DFT results

Pt2Sc7Te2 (space group Imm2)
functional: r2SCAN+rVV10
atomic volume: 22.2 Å³/atom